First-principles data

| crystal | space group | case | functional | remark | result |
|---|---|---|---|---|---|
| amorphous SiO2 of ordinary density, built by bond switching | - | one Kr atom, at one cell's lowest site, centred 3.6 Å from the nearest atom of the undisturbed glass, closest contact Kr to O 3.61 Å | r2SCAN on r2SCAN+rVV10 geometries | not checked against measurements; the glass is a bond-switching model | solution energy (from the free gas, negative if bound) -0.10 eV |
| Cu₂Al₃ | P-3m1, No. 164 | Cu_Al–V_Al defect complex | r²SCAN | this method missed its lab check on diffusion in compounds; its lowest form is Cu vacancy plus 2 × Cu on Al's site; a lower path may exist | migration barrier counted from the lowest metastable state on its path (along c) 0.89 eV |
| bcc Mo symmetric tilt Σ9 (114)/[1-10] GB with W solute | - | solute coverage of one atom per 0.84 nm² | r²SCAN | not checked against measurements | free-surface segregation energy from a substitutional site in bulk Mo (negative if bound) (solute at its most stable site on either fracture surface) -0.01 eV |
| aqueous-phase scission of the silicon–nitrogen bond in Si(NH₂)₃-NHSi(CH₃)₃ (a molecular model for SiCN) by the OH⁻ ion | - | plus 3 explicit H2O, etchant conc. 1 M, proceeding associatively | ωB97M-V/SMD//B3LYP-D4 | this method missed its lab check; ωB97M-V's Si-N barriers are far below those from measured etch rates | gas-phase electronic part of the Gibbs energy barrier at 25 °C -58.2 kJ/mol; continuum solvation part of the Gibbs energy barrier at 25 °C 52.1 kJ/mol; zero-point part of the Gibbs energy barrier at 25 °C 16.9 kJ/mol; thermal enthalpy part of the Gibbs energy barrier at 25 °C -4.8 kJ/mol; entropic (-TΔS) part of the Gibbs energy barrier at 25 °C 65.5 kJ/mol |
| the gas-phase dissociation SeMeBr⁺ → SeBr + CH3⁺ | - | - | ωB97M-V//ωB97X-D3(BJ) | not checked against measurements | dissociation energy at 0 K 3.65 eV |
| clean Si₀.₅Ge₀.₅(001)-(2×1) at the in-plane lattice constant of Si (−2.0% strain) | - | reaction GeH4(g) → GeH3* + H* (dissociative adsorption) at the two atoms of one dimer (bare Si and bare Si), periodic surface cell, 2.36 nm² | r2SCAN+rVV10 | one random arrangement of the alloy | length of the new Ge-Si bond in the product 2.37 Å; length of the new H-Si bond in the product 1.49 Å |
| gaseous RhO3 | - | name: rhodium trioxide | binary-encounter-Bethe (BEB) theory on Hartree-Fock orbitals with an ωB97M-V threshold | not checked against measurements; its ionization threshold is unsure; Hartree-Fock's electronic state may differ from DFT's; spin-contaminated | electron-impact ionization rate coefficient (Maxwellian electrons, kT = 2 eV) 4.5e-17 m³/s; electron-impact ionization rate coefficient (Maxwellian electrons, kT = 3 eV) 5.6e-16 m³/s; electron-impact ionization rate coefficient (Maxwellian electrons, kT = 5 eV) 5.2e-15 m³/s; electron-impact ionization rate coefficient (Maxwellian electrons, kT = 10 eV) 3.6e-14 m³/s |
| gaseous bis(acetylacetonato)palladium (Pd(acac)2) | - | O atom (bonded to C and Pd; one of 4 alike), one molecule in free space | r2SCAN+rVV10 | - | bond length O-C 1.27 Å; bond length O-Pd 1.98 Å |
| m-phase ZrO₂ (P21/c) containing scandium at 9.38% and vanadium at 9.38% of all cations | - | 0 GPa, Zr₂₆Sc₃V₃O₆₄ quasirandom supercell, single configuration | PBEsol | - | mean static permittivity (at fixed strain) 24.0; lowest principal static permittivity (at fixed strain) 18.4; middle principal static permittivity (at fixed strain) 25.2; highest principal static permittivity (at fixed strain) 28.4 |
| Sc_Si defect 4.9 Å beneath the Ni/Si-terminated (111) surface of NiSi | - | lattice parameters b < a < c | rev-vdW-DF2 | this method missed its lab check on pure metals | substitution energy (Sc taken from solid Sc, Si returned to solid Si) 0.05 eV |
| InGaZnO₄ in a low-density amorphous state at 5.24 g/cm³ | - | O atom (bonded to 2 In, 1 Ga and 1 Zn at 1.86 to 2.19 Å), undefected host, quenched structure no. 5 | LAK on r2SCAN geometries | such values missed their lab check; a learned potential made the glass | quadrupole coupling C_Q of ¹⁷O 3.06 MHz |
| non-crystalline Si₃N₄ with 4.3 surface NH₂ and 4.3 surface NH per square nanometer | - | Mo(CO)6 adsorbed on a full inhibitor layer of methanesulfonic acid (bound by MeSO3H + NH2* → CH3SO3* + NH3; 3.4 per nm²), less one molecule per cell,, simulation cell cross-section 1.16 nm² | transition-state theory on rev-vdW-DF2//r2SCAN+rVV10 | not checked against measurements; one patch of a glass that a learned potential made; the slab has a lower form; with estimated vibrations | Arrhenius activation energy of molecular desorption (250 °C) 0.47 eV; log10 of the rate constant of molecular desorption in s⁻¹ (150 °C) 10.8; log10 of the rate constant of molecular desorption in s⁻¹ (250 °C) 11.9; log10 of the rate constant of molecular desorption in s⁻¹ (350 °C) 12.6 |
| Ir(111), with a quarter layer of O in fcc hollows (2×2) | - | F atom (bonded to Ir of the surface; accepting an H bond from O) of reacted HF (split into F (on Ir) and H (on O)), coverage 0.98 per nm² | PBEsol ΔSCF on r2SCAN+rVV10 geometries | not checked against measurements; other products may be lower | core-level F 1s binding-energy shift (relative to F bonded to H in gaseous HF, after adding the adsorbate-free surface's work function) -5.93 eV |
| formation of Ni(CH₃C(O)CHC(CH₂)O)(acac)* and OH* from Ni(acac)2* and O* on Ni(111) | - | acac: acetylacetonate | harmonic transition-state theory on rev-vdW-DF2 | this method missed its lab check on barriers; the barrier may be too low, as DFT didn't follow the whole path | log10 of the forward rate constant in s⁻¹ (200 °C, per site at unit coverages) 5.6; log10 of the forward rate constant in s⁻¹ (300 °C, per site at unit coverages) 7.0; log10 of the forward rate constant in s⁻¹ (400 °C, per site at unit coverages) 8.0; log10 of the backward rate constant in s⁻¹ (300 °C, per site at unit coverages) 5.3 |
| Si | - | nearest-neighbor Oᵢ–B_Si pair, charge -1, C1 but nearly Cs symmetry, local vibrational mode: the 3rd highest of 5 | r²SCAN | - | harmonic wavenumber 652 cm-1; harmonic wavenumber (64-site cell, one k-point) 643 cm-1; harmonic wavenumber (¹⁰B in place of ¹¹B at the defect's B) 676 cm-1 |
| Hf monovacancy in a freestanding 1T-phase HfS₂ monolayer | - | - | r2SCAN+rVV10 | the same atoms are lower as another defect; one charge is never the lowest in HSE06 (negative U); such values missed their lab check | transition level above valence band (+2/+1) -0.04 eV; transition level below conduction band (+2/+1) 1.67 eV; transition level relative to the vacuum level (+2/+1) -6.75 eV |